Ag4Si (001) in P-421c, 8.6 Å thick film / r²SCAN / calculated energy band gap: 0.0 eV
BaPdP (11-20) in P63/mmc, 6.2 Å thick film / HSE / calculated energy band gap: 0.0 eV
Ru4Rh3 in P63/m / PBEsol+DMFT / calculated energy band gap: 0.0 eV
Y2Ga2Se in R-3m, (11-20) surface, 8.2 Å film / r²SCAN / calculated energy band gap: 0.0 eV
NiCuAl3 (11-20) in R3m, 6.9 Å thick film / HISS / calculated energy band gap: 0.0 eV
BaLa8Ir4 (110) in C2/m, 12.3 Å thick film / GGA-PBEsol / calculated energy band gap: 0.0 eV
MgGaAs (100) in C2, 11.1 Å thick film / HSE12 / calculated energy band gap: 0.6 eV
Ca2YGa6 in P6/mmm / GGA-PBEsol / calculated energy band gap: 0.0 eV
YCuS2 (11-20) in P3m1, 7.7 Å thick film / GW (G0W0@PBE) / calculated energy band gap: 3.0 eV
TiTaIn2 (110) in P4/mmm, 4.1 Å thick film / GGA-PBEsol / calculated energy band gap: 0.0 eV
SrHSBr in P63mc, (11-20) surface, 9.3 Å film / HSE12s / calculated energy band gap: 4.8 eV
AsSeBr in P21/m / BEEF-vdW / calculated energy band gap: 1.2 eV